{"compound": "(110)-oriented silicon terminated with one hydrogen per topmost surface atom", "system": "GeH4 adsorbed, surface cell area 1.25 nm²", "method": "r2SCAN+rVV10", "shortest distance from the molecule's Ge to the surface's H [Å]": 3.09}